Calculated properties

When hexagonal HfNbC2 in P-6m2, hexagonal is calculated with PBEsol+DMFT, the maximum dynamically screened moment of a d shell in the paramagnetic state is 0.027 Bohr magnetons, the largest equal-time local magnetic moment of any d shell is 1.659 Bohr magnetons and the quasiparticle mass enhancement is 1.046.

When tetragonal Ti2Au4Ni2B in I4/mmm, tetragonal is calculated with PBEsol+DMFT, the maximum dynamically screened moment of a d shell in the paramagnetic state is 0.747 Bohr magnetons, the largest equal-time local magnetic moment of any d shell is 1.769 Bohr magnetons and the quasiparticle mass enhancement is 1.588.

When HfNb2 in P-6m2 is calculated with PBEsol+DMFT, the maximum dynamically screened moment of a d shell in the paramagnetic state is 0.180 Bohr magnetons, the largest equal-time local magnetic moment of any d shell is 1.757 Bohr magnetons and the quasiparticle mass enhancement is 1.101.

We ran PBEsol+DMFT on NaAgLiRhH6 in F-43m and found that its maximum dynamically screened moment of a d shell in the paramagnetic state is 0.023 Bohr magnetons and its largest equal-time local magnetic moment of any d shell is 1.059 Bohr magnetons.